hydroxylated HfO₂(001) of the monoclinic phase, with 7.6 bridging OH groups per nm², reaction O-H* + SiH3(NiPr2) → O-SiH3* + HNiPr2 (first ligand exchange), 1.06 nm² cell; HSE06-D3(BJ)//r2SCAN+rVV10 (remark: not checked against measurements; other bonds change too); reaction energy (from the separated reactants to the separated products): -0.92 eV; reaction energy (from the separated reactants to the adsorbed products, before desorption): -1.78 eV; desorption energy of the gaseous product: 0.86 eV
clean Ge(001)-(2×1) apart from the reaction site, reaction B(C2H5)2* → BC2H5* + H* + C2H4(g) (β-hydride elimination; the group's β H atom goes to a surface Ge atom that is three or more bonds from its site) at the two atoms of one dimer (Ge-B(C2H5)2 and Ge-H), 2.56 nm² cell; RPBE//r2SCAN+rVV10 (remark: not checked against measurements); reaction energy (to the separated products): 2.09 eV
SiH₃Cl* → SiH₃* + Cl*, Ni/Si-terminated NiSi(111), 0.6 iPr-dad nm⁻² precoverage, 1.54 nm² cell, iPr-dad: 1,4-diisopropyl-1,4-diazabutadiene; RPBE//rev-vdW-DF2 (remark: not checked against measurements; an adsorbed state may be short-lived); reaction energy (each species adsorbed separately): -1.24 eV
HI* dissociation into H* and I* on C₆H₆-covered Mo(110) (C₆H₆ coverage 1.7 nm⁻²), 1.75 nm² cell; optB88-vdW//rev-vdW-DF2 (remark: not checked against measurements); reaction energy (each species adsorbed separately): -2.50 eV
reaction Rh(EtCp)(cod)* + O* → Rh(cyclo[CCH2CH2CHCHCH2CH2CH])(EtCp)* + OH* on Rh(100), cod: 1,5-cyclooctadiene; RPBE//rev-vdW-DF2 (remark: this method puts whole depositions too far uphill; an adsorbed state has a lower form, perhaps behind a barrier; an adsorbate's ring lies on the surface, and has nearly left its metal); reaction energy (each species adsorbed separately): -1.02 eV
hydroxylated β-Ga2O3(010), with 5.8 terminal OH and 5.8 bridging OH per nm², reaction O-GaEt2* + O3 → O-GaEt(OOOEt)* (oxidant's insertion; following O-H* + GaEt3 → O-GaEt2* + C2H6; the grafted Ga is bonded to one O and one OH of the surface), 1.37 nm² cell; HSE06-D3(BJ)//r2SCAN+rVV10 (remark: not checked against measurements); reaction energy (from the separated reactants to the product): -3.60 eV
the reaction TiCpCl* → Ti(Cp)* + Cl* on Si/Ti-terminated C54-TiSi2(131) (axes a < b < c); optB88-vdW//rev-vdW-DF2 (remark: this method puts whole depositions too far uphill); reaction energy (each species adsorbed separately): 0.76 eV
bare silicon (100) surface with p(2×2) buckled dimers, reaction Si2Cl6 → SiCl3* + SiCl3* (dissociative adsorption; SiCl3 = trichlorosilyl), 1.18 nm² cell; r2SCAN+rVV10 (remark: not checked against measurements); reaction energy (from the separated reactants to the product): -2.91 eV; reaction energy (from the separated reactants to the product, at the best site found): -2.98 eV